{"compound": "tetragonal CuSbAs₂", "space_group": "I4̄2d, no. 122", "method": "MACE-MPA-0 (machine-learned potential)", "remark": "without LO-TO splitting", "highest Γ-point phonon frequency [1/cm]": 227}